1. Cs4RhO4 (C2/m): vdW-DF-cx ΔHf -1.45 eV atom⁻¹
2. BaVO3Cl (Pnma), N substituting for O (2-fold site), 1 in 24: vdW-DF-C09 (remark: doubtful: it includes the strain energy of another functional's geometry) substitutional energy 4.76 eV
3. BeZn3SeTe3 (Cm): PBEsol+D3(BJ) computed minimum direct energy gap 1.039 eV
4. Cu2CrS4, Vac_Cr× in a sheet, 28-atom supercell: r2SCAN valence band maximum below the vacuum level 5.72 eV
5. CdIn2GeAs4 (I-42m), (100) surface, 6.0 Å film: PBEsol valence band maximum below the vacuum level 4.83 eV
6. NaLiCaBr4 (Cm): r²SCANh computed bandgap 5.90 eV
7. Zr2CoAl8 (P4/mmm): r2SCAN DOS near EF (about ±0.4 eV) 0.336 states/eV per atom
8. MoAl5 (R-3c), In_Mo, 1 in every 8 substituted: OFR2 (remark: doubtful: it includes the strain energy of another functional's geometry) substitutional energy 3.70 eV
9. CaScAu4Al2 (R-3m), Ga_Al, 1 in every 8 substituted: r2SCAN substitutional energy 0.25 eV
10. ordered Sc0.625In0.25Al0.125N (P2/m), Sc_In× (site 2 of 2), 32-atom supercell: r2SCAN computed largest energy gap near the Fermi level 1.343 eV, computed E_LUMO − E_HOMO 1.343 eV
11. LuPd2Si (Pnma), Bi_Si, 1 in every 8 substituted: HSE06 DOS near EF (about ±0.4 eV) 0.284 states/eV per atom
12. Mo4SSe4Te3 (Cm), neutral Mo-on-Se antisite (site 4 of 4), 24-atom cell, from the pure elements: rVV10 energy of formation 4.77 eV